formula, symmetry, system, functional, remark, result
"Cu2O(100) with bridging OH at an areal density of 5.6/nm², standing in for copper's native oxide", -, "reaction [C4H9O3P]H* + Hf(NMe2)4 → [C4H9O3P]Hf(NMe2)3* + HNMe2 (Hf(NMe2)4 = tetrakis(dimethylamido)hafnium) at a full inhibitor layer of butylphosphonic acid (bound by BuPO3H2 + OH* → PC4H10O3* + H2O; 5.6 per nm²), less one molecule per cell,, surface cell area 1.43 nm², p = 10 Pa", transition-state theory on rev-vdW-DF2//r2SCAN+rVV10, "not checked against measurements; a higher saddle may lie on the way; a surface atom is drawn up, over an unknown barrier; from a constrained structure, not a true saddle; includes a rearrangement of the surface; its electronic state is in doubt; other bonds change too; the reference layer relaxed to a lower form; the top may be a constrained point on the way into the layer; with estimated vibrations", log10(k_rev/s⁻¹) at 250 °C -7.7
silicon dioxide, P3_121, "α-quartz type, equibiaxial tensile strain in the (10-10) plane, relaxed along the plane normal", RPBE, -, average in-plane true stress at 0.8% biaxial strain 0.79 GPa; average in-plane true stress at 2% biaxial strain 2.81 GPa; average in-plane true stress at 2.5% biaxial strain 3.85 GPa; average in-plane true stress at 3% biaxial strain 4.86 GPa; average in-plane true stress at 4% biaxial strain 6.90 GPa; average in-plane true stress at 6% biaxial strain 10.9 GPa